Simulation summary

| compound | symmetry | case | method | density of states within about 0.4 eV of the Fermi level [states/eV per atom] |
|---|---|---|---|---|
| TiAu4 | C2/m | As substituting for Au, 1 in 24 | r2SCAN meta-GGA | 0.547 |
| Ba3Rh4Sn4 | I-42m | - | GGA-PBEsol | 0.553 |
| SrMg₂PtSi | I4mm | Ag_Pt center, 1 in 5 | GGA-PBEsol | 0.439 |
| YNi₄Al | Cmmm | neutral Al_Y center, 36-atom cell | r2SCAN+rVV10 | 0.650 |
| Hf₂Ge | I4/mcm | Ti_Hf center, 1 in 16 | r2SCAN meta-GGA | 0.401 |
| ω-WB₂ | - | Ir_W center, 1 in 16 | r2SCAN+SOC | 0.263 |
| Nb11AsTe4 | Cm | - | DFT-LDA | 0.627 |
| Ge₇Si₅C₂ | R3m | P_Ge center (site 7 of 7), 14.3% P | DFT-LDA | 0.148 |